{"compound": "the bcc Mo(110) / about 10 Å of melt-quenched W2B / bcc Mo(110) junction", "system": "mean of 3 small samples, listed from the bottom up, close-packed rows parallel", "method": "r2SCAN + Landauer transport", "remark": "this method missed its lab check on sharp joins of pure metals; a learned potential made the glass", "area-specific resistance [fΩ m²]": 2.41}
{"compound": "(CH3)2NH adsorbed on the clean Mo(110) surface", "system": "molecularly adsorbed at 0.89 per nm²", "method": "vdW-DF2", "remark": "the same calculation in r2SCAN+rVV10 missed its lab check", "adsorbate binding energy E_b (more negative = stronger binding) [eV]": -1.00}
{"compound": "unsupported 6-cation-layer (010) slab cleaved from ferroelectric o-HfO2 (Pca21)", "system": "polar axis along c, each face with 1 extra O in peroxide form per 26 Å² surface cell", "method": "HSE06 on r2SCAN+rVV10 geometries", "remark": "not checked against measurements", "γ_surf (mean of both faces, relative to the crystal and free O2 at 0 K) [J/m^2]": 2.1, "E − E_ref (ref.: bulk monoclinic P21/c with isolated O2 at 0 K) [meV per cation]": 637.7, "E(parent bulk) − E(monoclinic P21/c bulk) [meV per cation]": 72.4, "peroxide formation energy per added O, referenced to the clean slab and O2 (negative = exothermic) [eV]": 0.224, "magnitude of the vacuum-level step across the film [eV]": 0.00, "ΔIP vs. bare film (bulk VBM reference, mean of both surfaces) [eV]": 0.00}
{"compound": "gaseous SnMe2(OiPr)", "system": "name: isopropoxodimethyltin", "method": "ωB97M-V//ωB97X-D3(BJ)", "remark": "not checked against measurements", "AIE [eV]": 6.41}
{"compound": "In-Ga-Zn oxide (amorphous, 1:4:1 metal atomic ratio)", "system": "Zn atom (bonded to 4 O; 3.84 Å from the defect) at an O vacancy holding one H (charge -1; as H on metal; the missing O was bonded to 1 In and 2 Ga; nearest metals Ga at 1.5 Å, In at 1.6 Å, Ga at 2.3 Å, Ga at 3.3 Å and Zn at 3.6 Å)", "method": "HSE06 on r2SCAN geometries", "remark": "such values missed their lab check; a learned potential made the glass; metals trap two of the electrons, and in HSE06 such forms are almost never as stable as charge +1", "⁶⁷Zn NQCC (C_Q) [MHz]": 30.1}
{"compound": "hexagonal La2O3", "space_group": "P-3m1", "system": "vacancy of O, charge -1, spin 1/2, on the O site with 6 La at a mean 2.73 Å, about C3v symmetry, nucleus: O with 4 La at 2.31 to 2.42 Å, 2.42 Å from the atom with the most spin, mean of 3 alike", "method": "HSE06", "remark": "this charge is never the stable one; the defect's images may have set the spin's place", "¹⁷O HFC principal value A_ii (lowest in magnitude) [MHz]": 1.12, "¹⁷O HFC principal value A_ii (second largest in magnitude) [MHz]": 1.18, "largest-magnitude principal value of the ¹⁷O hyperfine tensor [MHz]": -9.28, "core spin-polarisation contribution to A_iso(¹⁷O) [MHz]": 2.37}
{"compound": "gas-phase reaction Si(OCH3)3(CH2CH2CH3) + Si(OH)2(OSiH3)2 → Si(OCH3)2(CH2CH2CH3)(OSi(OH)(OSiH3)2) + CH3OH", "system": "second reactant: a molecular model of a geminal silanol; surface modeled: silica", "method": "r2SCAN-D4//ωB97X-D3(BJ)", "remark": "not checked against measurements", "H(TS) − H(separated reactants) at 298 K on the singlet (S = 0) surface [kJ mol⁻¹]": 48.9}
{"compound": "Sb in place of one W atom 2.2 Å below the W(110) surface", "method": "RPBE on rescaled rev-vdW-DF2 geometries", "remark": "the same calculation in rev-vdW-DF2 missed its lab check on pure metals", "energy change on replacing one tungsten atom with antimony drawn from gaseous SbH3 less 3/2 H2, the removed atom going to solid tungsten [eV]": 1.40, "segregation energy relative to the equivalent site 4.4 Å below the surface (negative if this site is favored) [eV]": 0.19}
{"compound": "neutral S atom interacting with a neutral Rb atom in vacuum", "system": "lowest state found, head-on (180° c.m. scattering), c.m. energies", "method": "scalar-relativistic PBE0", "remark": "not checked against measurements", "turning-point distance for a collision energy of 1000 eV [Å]": 0.527, "turning-point distance for a collision energy of 3000 eV [Å]": 0.3504}
{"compound": "LaIrSi", "space_group": "P213", "system": "r2SCAN structure", "method": "LAK + Boltzmann transport with a constant mean free path", "remark": "the same calculation in r2SCAN missed its lab check", "normal Hall coefficient at 295 K (low field, negative for n-type conduction) [×10⁻¹⁰ m³/C]": 8.76}
{"compound": "rutile MgF2", "space_group": "P42/mnm", "system": "Si on F's site", "method": "HSE06", "ZPL (h⁺ capture at q = +2) [eV]": 5.40, "reorganization energy for hole capture by the q = +2 defect [eV]": 2.81, "average phonon energy for hole capture in charge state +2 [meV]": 46, "lower bound on the electron–phonon coupling strength (Huang–Rhys S) for hole capture at defect charge +2": 61.5, "classical activation barrier to radiationless hole capture at a centre of charge +2 [eV]": 0.60, "photoluminescence peak energy for radiative recombination of a valence-band hole with the defect in charge state +2 [eV]": 2.59}
{"compound": "a-SiO2", "system": "one CO molecule, passing through one cell's bottleneck ring (7 Si, 7 O), centered 2.22 Å from the nearest glass atom before insertion, nearest contact O···O = 2.55 Å", "method": "r2SCAN on r2SCAN+rVV10 geometries", "remark": "not checked against measurements; a learned potential made the glass", "permeation energy barrier ΔE_perm (top of the easiest pathway through the glass, with the free gas as zero) [eV]": 0.91, "diffusion barrier (highest point on the lowest-barrier path through the glass, relative to the lowest-energy site) [eV]": 0.94}
{"compound": "Ti3AlC(001)/amorphous HfO2/Ti3AlC(001) MIM structure", "system": "interface index 1", "method": "LAK", "remark": "one small model of the interface; the same calculation in HSE06 failed its lab check", "electron injection barrier from the gate Fermi level into the oxide conduction band [eV]": 0.94}
{"compound": "hydrolysis of Si(OH)2F–OSiH3 (a cluster mimicking SiO2) at the Si–O bond promoted by NH3(aq)", "system": "microsolvated by 3 extra waters, 1 mol/L etchant, associative route", "method": "ωB97M-V/SMD//B3LYP-D4", "remark": "this method missed its lab check", "gas-phase electronic contribution to the activation free energy at 25 °C [kJ mol⁻¹]": -20.4, "implicit solvation contribution to the free energy barrier at 25 °C [kJ mol⁻¹]": -11.5, "ΔZPVE term in ΔG‡ (25 °C) [kJ mol⁻¹]": 16.9, "thermal enthalpy contribution to ΔG‡ at 25 °C [kJ mol⁻¹]": -4.8, "entropy term (-TΔS) of the free energy barrier at 25 °C [kJ mol⁻¹]": 64.8}
{"compound": "ionizing electron–Cr(CO)3 collision producing Cr(CO)2 + CO⁺ + 2e in the gas phase", "method": "CCSD(T)//ωB97X-D3(BJ)", "remark": "not checked against measurements; a ground state's spin is unsure", "thermodynamic threshold energy at 0 K [eV]": 15.36}
{"compound": "reaction Ti(CH3)Cl3(g) + 21/2 SiH2Cl2(g) → TiSi2(s) + SiCl3CH3(g) + 6 SiHCl3(g) + 3/2 SiCl2(g) + 15/2 H2(g)", "method": "rev-vdW-DF2", "remark": "this method missed its lab check, putting depositions too far uphill", "reaction energy (electronic) [eV]": 0.36, "Δ_rG at 200 °C, p_i = 1 bar for every gas [eV]": -1.80, "Δ_rG at 300 °C, p_i = 1 bar for every gas [eV]": -2.18, "Δ_rG at 400 °C, p_i = 1 bar for every gas [eV]": -2.58}
{"compound": "amorphous Si2N2O", "system": "reaction Si-N + H2O → Si-OH + H-N of one molecule with one Si-N bond, at one 1.87 Å bond picked for a low product, with the attacked Si bonded to 1 O and 3 N, and the leaving N to 3 Si at angles of 89° and 153° to the bond", "method": "PBE0-D3(BJ) on r2SCAN+rVV10 geometries", "remark": "a learned potential made the glass", "theoretical band gap at Γ of the host cell before the molecule is added [eV]": 4.96, "theoretical cell bandgap at the Γ point with the molecule adjacent, prior to reaction [eV]": 4.93, "theoretical E_g (supercell, Γ, product state) [eV]": 5.08}
{"compound": "Ti(SiH3)Cl3 → Ti(SiH3)Cl2 + Cl (gas phase)", "method": "B2GP-PLYP-D3(BJ)//ωB97X-D3(BJ)", "remark": "not checked against measurements", "bond dissociation energy D_0 [eV]": 4.45}
{"compound": "coincidence interface of Rh(111) with Ta-terminated WC-type TaN(0001)", "system": "commensurate 16:13 interface supercell, rotated 13.9°, TaN strained 1.5%/1.5%", "method": "r2SCAN", "remark": "this method missed its lab check; an idealized interface; its electronic or magnetic state is unsure", "work of adhesion [J/m^2]": 5.80}
{"compound": "polar orthorhombic (Pca21) HfO2 with Cr on 18.8% of the cation sites and compensating vacancies on 4.69% of the O sites", "system": "stress-free, one quasi-random Hf26Cr6O61 cell", "method": "r2SCAN+rVV10", "remark": "not checked against measurements; uncertain, as one strain is very soft", "Hill bulk modulus, B_H [GPa]": 188, "Hill shear modulus, G_H [GPa]": 83}
{"compound": "dissociation of adsorbed SiClF2 into SiF2* and Cl* on Si-terminated t-MoSi2(112) (tetragonal)", "method": "harmonic transition-state theory on optB88-vdW//rev-vdW-DF2", "remark": "the same calculation in rev-vdW-DF2 missed its lab check on barriers; the saddle has no imaginary mode on a rigid slab", "log10(k_f/s⁻¹) at 200 °C": 8.9, "log10(k_f/s⁻¹) at 300 °C": 9.4, "log10(k_f/s⁻¹) at 400 °C": 9.8, "log10 k_b (s⁻¹ per site, unit coverages) at 300 °C": 8.5}
{"compound": "bare silicon (001) surface with a 2×1 reconstruction", "system": "band of the twist of SiH2 bonded to two Ge (one mode per cell) at the reacting site after the step SiH2(g) → SiH2* (at the two atoms of one dimer (bare Ge and bare Ge)), cell area 2.4 nm²", "method": "PBEsol", "remark": "not checked against measurements; the product may have lower forms; rough, from few k-points", "integrated IR absorption intensity per cell, summed over both in-plane polarisations [km/mol]": 3.1}
{"compound": "gas-phase reaction SiH2Me2 → SiH2Me + Me", "method": "CCSD(T)//PBE0-D3(BJ)", "bond dissociation enthalpy, ΔH_298 [kJ mol⁻¹]": 373.5}
{"compound": "pristine monoclinic ZrO2(-111)", "system": "N atom (in C6H18N3Zr; bonded to 2 C and Zr) of reacted Zr(NMe2)4 (split into C6H18N3Zr (on O and Zr) and C2H6N (on Zr)), adsorption density 0.75 nm⁻²", "method": "r2SCAN ΔSCF on r2SCAN+rVV10 geometries", "remark": "not checked against measurements; other products may be lower", "N 1s binding energy shift with respect to N bound to 2 C and one Zr in gas-phase TDMAZr [eV]": -0.02, "initial-state ΔBE of N 1s (reference: N bonded to 2 C and Zr in Zr(NMe2)4 vapor) [eV]": 0.98, "final-state (screening) part of the N 1s shift (relative to N bonded to 2 C and Zr in gaseous Zr(NMe2)4) [eV]": -1.00}